Crystal, System, Theory, Remark, Result
bare Ru(0001), "reaction Ru(EtCp)2 → C14H17Ru* + H* (by C-H scission; Ru(EtCp)2 = bis(ethylcyclopentadienyl)ruthenium) at a full inhibitor layer of butyl(dimethylamino)dimethylsilane (bound by SiMe2(nBu)(NMe2) → SiC8H20N* + ½ H2; 1.9 per nm²), less one molecule per cell,, 1.57 nm² cell", r2SCAN+rVV10, "not checked against measurements; an unconfirmed saddle; the inhibitors move aside, over an unknown barrier", "ETS relative to the separated reactants -0.16 eV; Ea from the adsorbed state 0.73 eV; transition-state destabilization by the inhibitor (positive if raised), inhibited minus uninhibited surface at their respective best sites 2.13 eV"
clean W(110), "reaction Hf(NMe2)4 → C8H23HfN4* + H* (by C-H scission; Hf(NMe2)4 = tetrakis(dimethylamido)hafnium) at a full inhibitor layer of dichlorodimethylsilane (bound by SiMe2Cl2 → SiC2H6* + 2 Cl*; 2.0 per nm²), less one molecule per cell,, cell footprint 1.48 nm²", optB88-vdW//r2SCAN+rVV10, not checked against measurements, "ETS relative to the separated reactants -0.72 eV; Ea from the adsorbed state 0.40 eV; transition-state destabilization by the inhibitor (positive if raised), inhibited minus uninhibited surface at their respective best sites 2.21 eV; energy of the adsorbed products relative to the separated reactants -0.99 eV"
"Si0.5Ge0.5(100) surface with each dimer's Si bearing OH and its Ge bearing H, on alternate sides of the dimer row", "reaction Ru(tmm)(CO)3 → Ru(tmm)(CO)2* + CO (Ru(tmm)(CO)3 = tricarbonyl(trimethylenemethane)ruthenium) at a full inhibitor layer of (dimethylamino)trimethylsilane (bound by SiMe3(NMe2) + H* → SiC3H9* + C2H7N; 3.3 per nm²), cell footprint 1.22 nm²", ωB97M-V//r2SCAN+rVV10, "not checked against measurements; from a constrained structure, not a true saddle; one random arrangement of the alloy", "ETS relative to the separated reactants 5.72 eV; Ea from the adsorbed state 6.25 eV; transition-state destabilization by the inhibitor (positive if raised), inhibited minus uninhibited surface at their respective best sites 4.75 eV"
amorphous Al2O3 with 7.2 OH/nm², "reaction [C2H5S2]* + MoCl5 → Cl* + [C2H5S2]MoCl4 at a full inhibitor layer of 1,2-ethanedithiol (bound by ethanedithiol + OH* → C2H5S2* + H2O; 2.7 per nm²), cell footprint 1.11 nm²", HSE06-D3(BJ)//r2SCAN+rVV10, not checked against measurements; an unconfirmed saddle; one patch of a glass that a learned potential made; the slab has a lower form, ETS relative to the separated reactants -1.25 eV; Ea from the adsorbed state 0.24 eV
hydroxylated (0001) surface of hexagonal La2O3 with 10.0 OH groups per nm², "reaction [C4H9S]* + Hf(NMe2)4 → NMe2* + [C4H9S]Hf(NMe2)3 (Hf(NMe2)4 = tetrakis(dimethylamido)hafnium) at a full inhibitor layer of butanethiol (bound by BuSH + OH* → C4H9S* + H2O; 5.8 per nm²), cell footprint 1.20 nm²", ωB97M-V//r2SCAN+rVV10, "not checked against measurements; from a constrained structure, not a true saddle; the slab has a lower form; the surface has many forms, and lower ones may exist", ETS relative to the separated reactants 8.43 eV; Ea from the adsorbed state 9.13 eV
clean Cu(111), "reaction AlH3(NMe3) → AlH3* + NMe3* (AlH3(NMe3) = trihydrido(trimethylamine)aluminium) at a full inhibitor layer of butanethiol (bound by BuSH → C4H9S* + ½ H2; 6.1 per nm²), cell footprint 1.48 nm²", optB88-vdW//r2SCAN+rVV10, "not checked against measurements; a higher saddle may lie on the way; an unconfirmed saddle; includes a rearrangement of the surface; other bonds change too; the inhibitors move aside, over an unknown barrier", "ETS relative to the separated reactants 2.05 eV; Ea from the adsorbed state 2.44 eV; transition-state destabilization by the inhibitor (positive if raised), inhibited minus uninhibited surface at their respective best sites 2.78 eV"
amorphous HfO2 with 6.7 OH per nm², "reaction O-H* + HfCp(OMe)3 → O-Hf(OMe)3* + CpH (HfCp(OMe)3 = (cyclopentadienyl)trimethoxohafnium) at a full inhibitor layer of (dimethylamino)trimethylsilane (bound by SiMe3(NMe2) + H* → SiC3H9* + C2H7N; 2.5 per nm²), less one molecule per cell,, 1.19 nm² cell", HSE06-D3(BJ)//r2SCAN+rVV10, not checked against measurements; one patch of a glass that a learned potential made, "ETS relative to the separated reactants -0.65 eV; Ea from the adsorbed state 1.03 eV; transition-state destabilization by the inhibitor (positive if raised), inhibited minus uninhibited surface at their respective best sites 0.96 eV; energy of the adsorbed products relative to the separated reactants -2.34 eV; reaction energy between isolated reactants and isolated products -1.75 eV"
bare TiN(100), "reaction [C3H5O]* + Ru(tmm)(CO)3 → [C3H5O]Ru(tmm)(CO)2* + CO (Ru(tmm)(CO)3 = tricarbonyl(trimethylenemethane)ruthenium) at a full inhibitor layer of acetone (bound by acetone → C3H5O* + ½ H2; 3.4 per nm²), less one molecule per cell,, 1.78 nm² cell", optB88-vdW//r2SCAN+rVV10, not checked against measurements, ETS relative to the separated reactants 0.40 eV; Ea from the adsorbed state 1.35 eV; energy of the adsorbed products relative to the separated reactants 0.01 eV; reaction energy between isolated reactants and isolated products 0.33 eV